[TM] MoSbF6 (space group R-3): energy of formation = -2.29 eV per atom